{"formula": "reactant complex of the gas-phase ligand exchange Sb(N(CH3)2)3 + AlH3 → SbH(N(CH3)2)2 + AlH2(N(CH3)2)", "case": "spin singlet", "xc": "PBE0-D3(BJ)//ωB97X-D3(BJ)", "remark": "not checked against measurements", "enthalpy minus the summed enthalpies of the isolated reactants, all at 298 K [kJ mol⁻¹]": -138.6}
{"formula": "CoSi2", "sg": "Fm-3m", "xc": "r²SCAN", "ΔHf [eV per atom]": -0.42, "experimental value": "formation enthalpy = -24.6 kcal/mol (298 K)"}
{"formula": "a-SiO2 with 4.1 F atoms/nm²", "case": "etch step (*O)2SiF2 + H(g) → (*O)SiHF2 + *O• (H• breaking the Si-O back bond, from the Si side), Si–F = 1.56/1.58 Å and Si–O = 1.60/1.61 Å for one Si of the site before scission of its 1.60 Å bond, 1.45 nm² supercell", "xc": "rev-vdW-DF2//r2SCAN+rVV10", "remark": "not checked against measurements; one patch of a glass that a learned potential made; one site of one small amorphous model; the surface is metastable, as it has a lower form", "energy of adsorption before reaction (negative = favourable) [eV]": -0.11}
{"formula": "Al(CH3CH(CH2)CH3)2(Me-amd) adsorbed on Al-terminated NiAl(100)", "case": "Me-amd: N,N'-dimethylacetamidinate", "xc": "optB88-vdW//rev-vdW-DF2", "remark": "the same calculation in rev-vdW-DF2 missed its lab check on binding energies; some starts fell apart, so it may be short-lived", "harmonic ΔG_ads at 200 °C, 10 Pa [eV]": -1.46, "harmonic ΔG_ads at 300 °C, 10 Pa [eV]": -1.09, "harmonic ΔG_ads at 400 °C, 10 Pa [eV]": -0.72}